{"compound": "the reaction CH3C(O)CHC(O)CHO* + O* → CH3C(O)CHC(O)CO* + OH* on Cu(111)", "method": "harmonic transition-state theory on rev-vdW-DF2", "remark": "this method missed its lab check on barriers; the barrier may be too low, as DFT didn't follow the whole path", "log10 of the forward rate constant in s⁻¹ (200 °C, per site at unit coverages)": 5.5, "log10 of the forward rate constant in s⁻¹ (300 °C, per site at unit coverages)": 7.1, "log10 of the forward rate constant in s⁻¹ (400 °C, per site at unit coverages)": 8.2, "log10 of the backward rate constant in s⁻¹ (300 °C, per site at unit coverages)": 4.6}
{"compound": "cobalt", "space_group": "Fm-3m", "system": "freestanding 1-nm-thick (111)-oriented thin film, conduction along [10-1] at 300 K, 5 atomic planes thick", "method": "RPBE on rescaled PBEsol geometries", "remark": "not checked against measurements; a lower magnetic state may have been missed", "ballistic conductance per width (Fermi level shifted by -0.2 eV) [G₀/nm]": 15.4, "ballistic conductance per width (Fermi level shifted by -0.1 eV) [G₀/nm]": 15.1, "ballistic conductance per width (Fermi level shifted by +0.1 eV) [G₀/nm]": 17.3, "ballistic conductance per width (Fermi level shifted by +0.2 eV) [G₀/nm]": 16.6}
{"compound": "model SiOCH: methylated a-SiO2, 2.8 Si-CH3 nm⁻², 1.4 OH nm⁻²", "system": "reaction [C5H7O2]* + MoO2Cl2 → Cl* + [C5H7O2]MoO2Cl* at a full inhibitor layer of acetylacetone (enol) (bound by Hacac + OH* → C5H7O2* + H2O; 0.7 per nm²), 10 Pa gas pressure, 1.45 nm² cell", "method": "transition-state theory on rev-vdW-DF2//r2SCAN+rVV10", "remark": "not checked against measurements; from a constrained structure, not a true saddle; one patch of a glass that a learned potential made; the slab may have a lower form; with estimated vibrations", "log10 of the rate constant of the reaction from the adsorbed state in s⁻¹ (400 °C)": -3.7}
{"compound": "4H-silicon carbide", "space_group": "P6_3mc", "system": "Fe on the Si site (Fe(Si)), 4H polytype, charge -2, spin 2, on the hexagonal site of Si, about Cs symmetry, nucleus: Si with 4 C at 1.82 to 1.91 Å, 3.07 Å from the atom with the most spin, mean of 2 alike, the lower in isotropic coupling's size of 2 such", "method": "DD-PBE0 on HSE06 geometries", "remark": "sensitive to the k-mesh; the isotropic part lacks core polarization", "isotropic ²⁹Si hyperfine coupling a [MHz]": -2.77, "axial ²⁹Si hyperfine coupling b (A∥ = a + 2b) [MHz]": -0.46}
{"compound": "HfZrO4", "space_group": "Pc", "system": "Co on Hf's site, an ordered alloy, in its lowest form at each charge", "method": "DD-r2SCAN", "remark": "the supercell may bias an open shell's anisotropy; not checked against measurements", "lowest principal value of the elastic dipole (positive if it expands the crystal) (charge -2, Fermi level at the valence band top) [eV]": -0.8, "middle principal value of the elastic dipole (positive if it expands the crystal) (charge -2, Fermi level at the valence band top) [eV]": 5.7, "highest principal value of the elastic dipole (positive if it expands the crystal) (charge -2, Fermi level at the valence band top) [eV]": 6.9}
{"compound": "(2×1) phase of H-covered Si(001)", "system": "reaction GeH2(g) + H* → GeH3* (insertion in a surface bond) at a surface Si atom, 2.36 nm² simulation cell", "method": "ωB97M-V//r2SCAN+rVV10", "remark": "not checked against measurements", "activation barrier (from the adsorbed state) [eV]": 0.45, "transition-state energy (relative to the separated reactants) [eV]": -0.43, "reverse barrier [eV]": 1.58}
{"compound": "amorphous indium-gallium oxide (1:2 In:Ga)", "system": "O atom (bonded to 3 Ga; 2.78 Å from the defect) at interstitial H (charge -1; as a hydroxyl; nearest metals Ga at 2.3 Å, Ga at 2.6 Å, Ga at 2.7 Å, In at 2.8 Å and Ga at 3.1 Å)", "method": "DFT (r2SCAN)", "remark": "such values missed their lab check; a learned potential made the glass; metals trap two of the electrons, and in HSE06 such forms are almost never as stable as charge +1; includes a lasting rearrangement of the glass", "quadrupole coupling C_Q of ¹⁷O [MHz]": 5.12, "field-gradient asymmetry η": 0.26}
{"compound": "β-silicon nitride", "system": "Al on the Si site paired with an O interstitial defect (Al(Si)–O(i)), charge 0, spin 1/2, about C1 symmetry, nucleus: Si with 4 N at 1.71 to 1.81 Å, 2.67 Å from the atom with the most spin", "method": "hybrid DFT (HSE06)", "net spin on the atom (in its Voronoi cell) [electrons]": 0.009, "net s spin on the atom (in its PAW sphere) [electrons]": 0.002, "net p spin on the atom (in its PAW sphere) [electrons]": 0.006, "net d spin on the atom (in its PAW sphere) [electrons]": 0.002}
{"compound": "amorphous MoO3 slab with a surface OH density of 4.1 per nm², modeling the native oxide on molybdenum", "system": "reaction AcOH → OAc* + H* (by O-H scission; AcOH = acetic acid), 1.46 nm² periodic slab model", "method": "rev-vdW-DF2//r2SCAN+rVV10", "remark": "not checked against measurements; one patch of a glass that a learned potential made", "reaction energy (from the separated reactants to the adsorbed products) [eV]": -0.46}
{"compound": "W(110) (clean surface)", "system": "Hf(NO3)4 adsorbed on a full inhibitor layer of (dimethylamino)trimethylsilane (bound by SiMe3(NMe2) → SiC5H14N* + ½ H2; 2.0 per nm²), 10 Pa gas pressure, 1.48 nm² cell", "method": "transition-state theory on optB88-vdW//r2SCAN+rVV10", "remark": "not checked against measurements; the adsorbed precursor is ionized, so this holds only at about one per cell; with estimated vibrations", "log10 of the equilibrium fractional coverage by the intact molecule, ignoring reactions (250 °C)": -1.4}
{"compound": "a-InGaZnO (In:Ga:Zn = 1:1:2)", "system": "O atom (bonded to 2 In and 1 Zn at 1.91 to 2.26 Å), defect-free quenched configuration #1", "method": "LAK on r2SCAN geometries", "remark": "such values missed their lab check; a learned potential made the glass", "quadrupole coupling C_Q of ¹⁷O [MHz]": 3.21}
{"compound": "trigonal lithium niobate", "system": "Ta on the Nb site (Ta(Nb))", "method": "DFT (r2SCAN)", "distance from the Ta atom to its nearest neighbour, O (charge +4) [Å]": 1.83, "displacement of the Ta atom from the lattice site (charge +4) [Å]": 0.22}
{"compound": "titanium carbide", "space_group": "Fm-3m", "system": "Zn diffusion by exchange with a vacancy, substituting for C, as a complex with a vacant C site", "method": "DFT (r2SCAN)", "remark": "not checked against measurements", "solute-vacancy binding energy (positive if they attract) [eV]": 0.10}
{"compound": "Pt(111)/a-Al2O3/Pt(111)", "system": "Al atom (bonded to 3 O at 1.74 to 1.83 Å and 1 Pt at 2.46 Å; 2.3 Å into the amorphous Al2O3 from the electrode's outer plane) in a stack", "method": "PBEsol ΔSCF on r2SCAN geometries", "remark": "atoms' shifts narrowly missed their lab check; one small model of the interface; the shift's zero is unsure by a few tenths of an eV; the frozen core made Al's shifts 12% off in test molecules", "core-level Al 2p binding-energy shift (relative to the mean line 3 to 5.5 Å from the metal in the amorphous Al2O3) [eV]": -0.41, "initial-state part of the Al 2p shift (relative to the mean line 3 to 5.5 Å from the metal in the amorphous Al2O3) [eV]": 0.13, "final-state (screening) part of the Al 2p shift (relative to the mean line 3 to 5.5 Å from the metal in the amorphous Al2O3) [eV]": -0.54}
{"compound": "OH-terminated amorphous Al2O3 (7.2 OH nm⁻²)", "system": "Mo(CO)6 adsorbed on a full inhibitor layer of butyltrihydroxysilane (bound by Si(nBu)(OH)3 + OH* → SiC4H11O3* + H2O; 3.6 per nm²), less one molecule per cell,, 1.11 nm² periodic slab model", "method": "transition-state theory on optB88-vdW//r2SCAN+rVV10", "remark": "not checked against measurements; one patch of a glass that a learned potential made; the reference layer relaxed to a lower form; the slab has a lower form; with estimated vibrations", "Arrhenius activation energy of molecular desorption (250 °C) [eV]": 0.82, "log10 of the rate constant of molecular desorption in s⁻¹ (150 °C)": 6.7, "log10 of the rate constant of molecular desorption in s⁻¹ (250 °C)": 8.5, "log10 of the rate constant of molecular desorption in s⁻¹ (350 °C)": 9.8}
{"compound": "NH2 on the bare platinum (111) surface", "system": "molecular adsorption, coverage 0.94 nm⁻²", "method": "RPA@PBEsol//r2SCAN+rVV10", "adsorption energy (negative if bound) [eV]": -2.47}